First-principles data

PBE+D3(BJ) predicts that InSbSe2Te [R3m] (under biaxial strain of -1% in the (0001) plane) has a strain energy of 1.431 meV per atom and a mean in-plane stress (negative in compression) of -0.844 GPa. r²SCAN predicts that TiGe [P63/mmc] has a min. optical phonon freq. at Γ (imag. as negative) of 115.9 cm⁻¹. SevenNet-0 (machine-learned potential) gives Ti4V2CN [P-3m1] a Hill-averaged shear modulus G_H of 46.86 GPa, a Young's modulus (Voigt–Reuss–Hill average) of 127.7 GPa, an elastic stiffness coefficient c11 of 241.3 GPa, an elastic stiffness coefficient c12 of 121.4 GPa, an elastic stiffness coefficient c13 of 101.0 GPa and an elastic stiffness coefficient c33 of 261.1 GPa. LDA gives wurtzite InSb [P63mc] (remark: doubtful) a Hill-averaged shear modulus G_H of 21.05 GPa, a Young's modulus (Voigt–Reuss–Hill average) of 54.86 GPa, an elastic stiffness coefficient c11 of 76.48 GPa, an elastic stiffness coefficient c12 of 36.39 GPa, an elastic stiffness coefficient c13 of 24.86 GPa and an elastic stiffness coefficient c33 of 92.59 GPa. Experiment gives InSb (F-43m) a shear modulus of 23 GPa (isotropic average). Experiment gives InSb (zincblende, F-43m) a Young's modulus of 61.9 GPa (isotropic polycrystal average). PET-OMat-S (machine-learned potential) predicts that MnFe2Co [P-6m2] has a Hill-averaged shear modulus G_H of 127.0 GPa, a Young's modulus (Voigt–Reuss–Hill average) of 313.8 GPa, an elastic stiffness coefficient c11 of 367.3 GPa, an elastic stiffness coefficient c12 of 98.32 GPa, an elastic stiffness coefficient c13 of 105.8 GPa and an elastic stiffness coefficient c33 of 426.4 GPa. r²SCAN gives ZnCdW2O8 [P2] (ε = +1.6% along [100], all other strain components zero) (remark: doubtful) an electron effective mass of 1.92 mₑ. LDA predicts that SrCaRu2O6 [I-42m] has a DOS within ~0.2 eV of E_F of 0.715 states/eV per atom, a near-E_F spin polarization of -16.44 % and a maximum spin magnetic moment on a single atom of 0.959 μ_B. WC predicts that TaSbO5 [I4mm] has an electron effective mass of 0.85 mₑ.